crystal & case & functional & remark & quadrupole coupling C_Q of ¹⁷O [MHz] \\
\hline
a-InGaZnO (In:Ga:Zn = 1:1:4) & O atom (bonded to 1 Ga and 3 Zn at 1.97 to 2.05 Å), pristine, quenched model 2 & r2SCAN with semicore states & such values missed their lab check; a learned potential made the glass & -2.14 \\